DFT results

C16H24Br4N2Zn in P1 by r2SCAN+SOC → valence-band spin splitting 12 meV, linear-in-k valence-band spin-splitting parameter 0.09 eV Å, conduction band spin-splitting energy 0.00 meV
Rb₂MgTe₂ in Ibam by r2SCAN+SOC → valence-band spin splitting 0.00 meV, linear-in-k valence-band spin-splitting parameter 0.00 eV Å, conduction band spin-splitting energy 0.00 meV, spin-splitting coefficient α for conduction electrons 0.00 eV Å
C₁₀H₈Br₄N₂Pt in Pc by r2SCAN+SOC → valence-band spin splitting 15 meV, linear-in-k valence-band spin-splitting parameter 0.19 eV Å, conduction band spin-splitting energy 11 meV, spin-splitting coefficient α for conduction electrons 0.13 eV Å
Na₂BeGe₂O₆ in Fdd2 by r2SCAN+SOC → valence-band spin splitting 0.00 meV, conduction band spin-splitting energy 0.00 meV
NaSr₂BiO in P4/mmm by r2SCAN+SOC → valence-band spin splitting 0.00 meV, linear-in-k valence-band spin-splitting parameter 0.00 eV Å, conduction band spin-splitting energy 0.00 meV, spin-splitting coefficient α for conduction electrons 0.00 eV Å
C₇H₇N₃O in P2₁/c by r2SCAN+SOC → valence-band spin splitting 0.00 meV, linear-in-k valence-band spin-splitting parameter 0.00 eV Å, conduction band spin-splitting energy 0.00 meV, spin-splitting coefficient α for conduction electrons 0.00 eV Å
LiTaSiO₅ in P2₁/c by r2SCAN+SOC → valence-band spin splitting 0.00 meV, linear-in-k valence-band spin-splitting parameter 0.00 eV Å, conduction band spin-splitting energy 0.00 meV, spin-splitting coefficient α for conduction electrons 0.00 eV Å
SrSb2F10 in Cc by r2SCAN+SOC → valence-band spin splitting 0.00 meV, conduction band spin-splitting energy 0.00 meV
ordered CsBr₀.₈Cl₀.₂ in I4/mmm by r2SCAN+SOC → valence-band spin splitting 0.00 meV, linear-in-k valence-band spin-splitting parameter 0.00 eV Å, conduction band spin-splitting energy 0.00 meV, spin-splitting coefficient α for conduction electrons 0.00 eV Å
KHSi₂O₅ in Pnma by r2SCAN+SOC → valence-band spin splitting 0.00 meV, linear-in-k valence-band spin-splitting parameter 0.00 eV Å, conduction band spin-splitting energy 0.00 meV, spin-splitting coefficient α for conduction electrons 0.00 eV Å
WMoTe2Se2 in P3m1 by r2SCAN+SOC → valence-band spin splitting 0.00 meV, conduction band spin-splitting energy 66 meV
CuSe₃I in R3̄m by r2SCAN+SOC → valence-band spin splitting 0.00 meV, linear-in-k valence-band spin-splitting parameter 0.00 eV Å, conduction band spin-splitting energy 0.00 meV, spin-splitting coefficient α for conduction electrons 0.00 eV Å
BaAg₂SnTe₃Se in P1 by r2SCAN+SOC → valence-band spin splitting 59 meV, linear-in-k valence-band spin-splitting parameter 0.66 eV Å, conduction band spin-splitting energy 39 meV, spin-splitting coefficient α for conduction electrons 0.72 eV Å
Nb₂Co₂AlSb in I4̄2d by r2SCAN+SOC → valence-band spin splitting 0.00 meV, conduction band spin-splitting energy 0.00 meV
HfTi2Ni4Sb4 in I-42m by r2SCAN+SOC → valence-band spin splitting 3 meV, linear-in-k valence-band spin-splitting parameter 0.07 eV Å, conduction band spin-splitting energy 0.00 meV
CsKNaAs in P3̄m1 by r2SCAN+SOC → valence-band spin splitting 0.00 meV, linear-in-k valence-band spin-splitting parameter 0.00 eV Å, conduction band spin-splitting energy 0.00 meV, spin-splitting coefficient α for conduction electrons 0.00 eV Å
CaB₄S₇ in Pmn2₁ by r2SCAN+SOC → valence-band spin splitting 0.00 meV, conduction band spin-splitting energy 0.00 meV
Ag₂CdSiTe₃S in Cm by r2SCAN+SOC → valence-band spin splitting 68 meV, linear-in-k valence-band spin-splitting parameter 0.57 eV Å, conduction band spin-splitting energy 10 meV, spin-splitting coefficient α for conduction electrons 0.55 eV Å
Rb2TlInSe4 in I-4 by r2SCAN+SOC → valence-band spin splitting 5 meV, linear-in-k valence-band spin-splitting parameter 0.14 eV Å, conduction band spin-splitting energy 0.00 meV
CsYIn2Cl6 in R3 by r2SCAN+SOC → valence-band spin splitting 0.00 meV, conduction band spin-splitting energy 63 meV
BaAs in P6̄2m by r2SCAN+SOC → valence-band spin splitting 0.00 meV, conduction band spin-splitting energy 0.00 meV
Sr3B2S6 in C2/m by r2SCAN+SOC → valence-band spin splitting 0.00 meV, linear-in-k valence-band spin-splitting parameter 0.00 eV Å, conduction band spin-splitting energy 0.00 meV, spin-splitting coefficient α for conduction electrons 0.00 eV Å
ThBr3Cl in C2/m by r2SCAN+SOC → valence-band spin splitting 0.00 meV, linear-in-k valence-band spin-splitting parameter 0.00 eV Å, conduction band spin-splitting energy 0.00 meV, spin-splitting coefficient α for conduction electrons 0.00 eV Å
Ba₂CdSe₃ in Pnma by r2SCAN+SOC → valence-band spin splitting 0.00 meV, linear-in-k valence-band spin-splitting parameter 0.00 eV Å, conduction band spin-splitting energy 0.00 meV, spin-splitting coefficient α for conduction electrons 0.00 eV Å
Na₆O(SeO₄)₂ in Fm3̄m by r2SCAN+SOC → valence-band spin splitting 0.00 meV, linear-in-k valence-band spin-splitting parameter 0.00 eV Å, conduction band spin-splitting energy 0.00 meV, spin-splitting coefficient α for conduction electrons 0.00 eV Å
Sr₂SiTe₂Se₂ in P2₁/m by r2SCAN+SOC → valence-band spin splitting 0.00 meV, linear-in-k valence-band spin-splitting parameter 0.00 eV Å, conduction band spin-splitting energy 0.00 meV, spin-splitting coefficient α for conduction electrons 0.00 eV Å
K₅TlF₆ in C2/m by r2SCAN+SOC → valence-band spin splitting 0.00 meV, linear-in-k valence-band spin-splitting parameter 0.00 eV Å, conduction band spin-splitting energy 0.00 meV, spin-splitting coefficient α for conduction electrons 0.00 eV Å
Tl₂ZnI₄ in P2₁ by r2SCAN+SOC → valence-band spin splitting 130 meV, conduction band spin-splitting energy 75 meV, spin-splitting coefficient α for conduction electrons 0.71 eV Å
orthorhombic SiP₂ in Pbam by r2SCAN+SOC → valence-band spin splitting 0.00 meV, linear-in-k valence-band spin-splitting parameter 0.00 eV Å, conduction band spin-splitting energy 0.00 meV, spin-splitting coefficient α for conduction electrons 0.00 eV Å
Na₂ThTeO₆ in R3̄ by r2SCAN+SOC → valence-band spin splitting 0.00 meV, linear-in-k valence-band spin-splitting parameter 0.00 eV Å, conduction band spin-splitting energy 0.00 meV, spin-splitting coefficient α for conduction electrons 0.00 eV Å
RbBi(SO₄)₂ in R3̄ by r2SCAN+SOC → valence-band spin splitting 0.00 meV, linear-in-k valence-band spin-splitting parameter 0.00 eV Å, conduction-band spin-orbit splitting Δ_SO 2.08 eV, conduction band spin-splitting energy 0.00 meV, spin-splitting coefficient α for conduction electrons 0.00 eV Å
Lu₂O₂Se in P3̄m1 by r2SCAN+SOC → valence-band spin splitting 0.00 meV, linear-in-k valence-band spin-splitting parameter 0.00 eV Å, conduction band spin-splitting energy 0.00 meV, spin-splitting coefficient α for conduction electrons 0.00 eV Å